Computed values

orthorhombic BaCaRu$_2$O$_6$ (space group Imm2, orthorhombic)
functional: MACE-MPA-0 (machine-learned potential)
cell volume per atom: 12.7 Å³ per atom

tetragonal TaTiCN (space group P4/mmm, tetragonal), strained +3.6% in shear between [001] and [100]
functional: r²SCAN
density of electronic states g(E) within roughly 0.2 eV on either side of the Fermi level: 0.333 states/eV per atom
mean magnitude of the group velocity on the Fermi surface: 8.287 10⁵ m/s
energy difference ΔE with respect to the unstrained lattice: 7.212 meV/atom
shear stress: 6.265 GPa

CaPbZrTiO6 (space group Pm), +1% biaxial strain in the (010) plane
functional: optB88-vdW+U
calculated energy band gap: 3.29 eV

NbMo3S7Se (space group Pm), +1.5% biaxial strain in the (001) plane
functional: r2SCAN+D3(BJ)
d$_{max}$ from Mo to its first coordination shell: 2.543 Å
out-of-plane strain normal to (001): -0.494 %

rhombohedral GaBN$_2$ (space group R3m, rhombohedral), at 10 GPa
functional: MS2
hole effective mass (harmonic mean over directions): 0.576 m_e

trigonal AgCuAl (space group P3m1, trigonal), at 9 GPa
functional: EAM (force field)
lowest zone-centre optic mode frequency (negative when imaginary): 83.40 cm^-1

WVS3Se (space group P3m1)
functional: GGA-PBE
remark: doubtful: it includes the strain energy of another functional's geometry
ΔH$_f$: -0.80 eV atom⁻¹

Pb2SnNb3O9 (space group P-3m1), +0.8% biaxial strain in the (0001) plane
functional: r²SCAN
out-of-plane strain normal to (0001): -1.348 %